First-principles data

Formula; Case; Theory; Remark; Result
the aqueous cleavage of the Si-N bond of Si(CH3)2(NH2)-NHSiH3 (a cluster model of SiCN) by H3PO4; 3 further explicit waters, etchant at 1 mol/L, associative path; ωB97M-V/SMD//B3LYP-D4; "this method missed its lab check; the change with temperature is unreliable; ωB97M-V's Si-N barriers are far below those from measured etch rates"; "activation free energy at 80 °C (largest rise from the reactants or any earlier minimum) 29.3 kJ/mol; log10(k_Eyring/s⁻¹) per bond at 80 °C with 1 mol/L etchant 8.5; activation free energy at 160 °C (largest rise from the reactants or any earlier minimum) 41.9 kJ/mol; log10(k_Eyring/s⁻¹) per bond at 160 °C with 1 mol/L etchant 7.9"
Si–Si bond rupture in aqueous medium with HF₂⁻ as the etching species (silicon represented by the cluster Si(SiH₃)₂F–SiH₃); 1 M etchant, 3 more waters treated explicitly, associative channel; ωB97M-V/SMD//B3LYP-D4; "this method missed its lab check; the change with temperature is unreliable; B3LYP-D4 and ωB97M-V disagree, so the saddle may be misplaced"; "activation free energy at 80 °C (largest rise from the reactants or any earlier minimum) 83.4 kJ/mol; log10(k_Eyring/s⁻¹) per bond at 80 °C with 1 mol/L etchant 0.5"
Si-O bond breaking by the HF/H₃O⁺ pair in the water-solvated Si(CH₃)₃-OH cluster model of a low-dielectric-constant organosilicate; 3 more waters included explicitly, 1 mol dm⁻³ etchant with its components already associated, proceeds directly with no adduct; ωB97M-V/SMD//B3LYP-D4; "this method missed its lab check; the change with temperature is unreliable"; "activation free energy at 80 °C (largest rise from the reactants or any earlier minimum) 63.0 kJ/mol; log10 of the reaction rate per bond in 1/s from the Eyring equation at 80 °C with the preassociated etchant complex at 1 M 3.6"
the aqueous cleavage of the Si-O bond of Si(OH)3-OHf(OH)3 (a cluster model of a silicate of Hf) by HF with H3O⁺; 3 further explicit waters, etchant at 1 mol/L, its parts already together, associative path; ωB97M-V/SMD//B3LYP-D4; "this method missed its lab check; the change with temperature is unreliable; the metal has fewer neighbors than in many solids, so may react far more easily than its film; the metal may hold too few waters; forms with a further bridge, which can be much lower, were left out"; "activation free energy at 80 °C (largest rise from the reactants or any earlier minimum) 60.8 kJ/mol; log10 of the reaction rate per bond in 1/s from the Eyring equation at 80 °C with the preassociated etchant complex at 1 M 3.9"